Computed values

Q: What does DFT (r2SCAN) give for Sc3Zr2Sb3 (P63/mcm)?
A: The magnetization M is 0.00 Bohr magnetons per atom.